Calculated properties

cubic barium tin lead oxide (Ba<sub>2</sub>SnPbO<sub>6</sub>) (No. 225) was studied in DFT (PBEsol) (remark: doubtful: the cell and its end members may not have kept one structure), where its energy of mixing from BaSnO3 and BaPbO3 in the Pm-3m structure equals 2.911 meV/atom.